Calculated properties

HfO₂/SiO₂ on s-Si₀.₇₅Ge₀.₂₅(001) (pseudomorphic to Si), Si atom (bonded to 2 Si at 2.33 to 2.34 Å, 1 Al at 2.37 Å and 1 Ge at 2.44 Å; bonded to the added Al; 1.7 Å into the Si0.75Ge0.25 from the Si0.75Ge0.25/SiO2 interface at the channel's upper face) at a Si dangling bond (backed by one Ge, one O and one Si) with Al in place of the Si (charge 0; 0.7 Å into the Si0.75Ge0.25 from the Si0.75Ge0.25/SiO2 interface at the channel's upper face) in a stack | r2SCAN ΔSCF on HSE06 geometries (remark: atoms' shifts narrowly missed their lab check; one small model of the interface; the alloy is an ordered stand-in; the frozen core made Si's shifts 12% too large in test molecules) | core-level Si 2p binding-energy shift (relative to the same atom without the defect) -0.28 eV
SiO2 on Si0.5Ge0.5(001) strained to Si, Si atom (bonded to 1 H at 1.48 Å, 2 O at 1.64 to 1.65 Å and 1 Si at 2.31 Å; bonded to the added H; 0.2 Å into the Si0.5Ge0.5 from the interface) at interstitial H (charge 0; spin moment 1 μB; 0.6 Å into the amorphous SiO2 from the interface) in a stack | HSE06 ΔSCF (remark: atoms' shifts narrowly missed their lab check; one small model of the interface; the alloy is an ordered stand-in; the mean of any spin-split line; includes a wider rearrangement of the stack; the frozen core made Si's shifts 12% too large in test molecules) | core-level Si 2p binding-energy shift (relative to the same atom without the defect) -0.25 eV